Simulation summary

We ran HSE06+D3(BJ) on a regular Hf-O bond near the interface of amorphous HfO2 on monolayer MoS2 (2.1 Å into the amorphous HfO2 from interface 1, total charge 0, reaction: Hf-O + HF → Hf-F + H-O) (remark: one path at one site in one model; not checked against measurements) and found that its energy change from the isolated neutral site and gaseous HF to the final state is -1.04 eV.